TaTi<sub>2</sub>SnSe<sub>8</sub> (space group P3m1), Bi-for-Ti substitution (site 2 of 2), Bi doping level: 25% | HISS | DOS within ~0.4 eV of E<sub>F</sub>: 0.240 states/eV per atom
Mg<sub>4</sub>CuIn(100) surface (space group C2/c), 7.6 Å thick | r2SCAN | average nearest-neighbor distance: 2.755 angstrom | slab thickness between the outermost nuclei: 6.037 angstrom | shortest interatomic contact: 2.631 angstrom
MoTlOCl<sub>4</sub>, N-for-O substitution in a sheet, sublattice concentration 1/4 | r2SCAN | net magnetic moment of the simulation cell (spin only): 3 μB | largest local spin magnetic moment μ<sub>spin</sub>: 0.478 μB
FrRhF<sub>6</sub> (space group R-3), O-for-F substitution, sublattice concentration 1/18 | r2SCAN | net magnetic moment of the simulation cell (spin only): 7 μB | largest local spin magnetic moment μ<sub>spin</sub>: 1.181 μB